Calculated properties

a single Co adatom on the Mo_0.75Ni_0.25 top layer of Mo(110) was studied in transition-state theory on PBEsol with r2SCAN+rVV10's prefactor (remark: not checked against measurements; the added element's arrangement is assumed), where its rate constant k_hop(25 °C) per path, easiest direction equals 28 s⁻¹, its rate constant k_hop(100 °C) per path, easiest direction equals 5100 s⁻¹, its rate constant k_hop(250 °C) per path, easiest direction equals 1.9e+06 s⁻¹ and its rate constant k_hop(400 °C) per path, easiest direction equals 5.2e+07 s⁻¹.
a single Cu adatom on 1 ML pseudomorphic Co/Ru(0001) was studied in transition-state theory on r2SCAN+rVV10 with PBEsol's prefactor (remark: not checked against measurements; a lower site may have been missed; the program warned about an electronic state; the added element's arrangement is assumed; only a scale, as the barrier is under 3 kT), where its rate constant k_hop(250 °C) per path, easiest direction equals 2e+11 s⁻¹ and its rate constant k_hop(400 °C) per path, easiest direction equals 3.4e+11 s⁻¹.
a Rh adatom on Cu(100) was studied in transition-state theory on PBEsol with r2SCAN+rVV10's prefactor (remark: the same calculation in r2SCAN+rVV10 missed its lab check on barriers), where its rate constant k_hop(25 °C) per path, easiest direction equals 0.00015 s⁻¹, its rate constant k_hop(100 °C) per path, easiest direction equals 0.29 s⁻¹, its rate constant k_hop(250 °C) per path, easiest direction equals 1700 s⁻¹ and its rate constant k_hop(400 °C) per path, easiest direction equals 210000 s⁻¹.
a single Cu adatom on 1 ML pseudomorphic Au/W(110) was studied in transition-state theory on PBEsol with r2SCAN+rVV10's prefactor (remark: not checked against measurements; the added element's arrangement is assumed), where its rate constant k_hop(25 °C) per path, easiest direction equals 1.7e+06 s⁻¹, its rate constant k_hop(100 °C) per path, easiest direction equals 2.8e+07 s⁻¹, its rate constant k_hop(250 °C) per path, easiest direction equals 7.1e+08 s⁻¹ and its rate constant k_hop(400 °C) per path, easiest direction equals 4.2e+09 s⁻¹.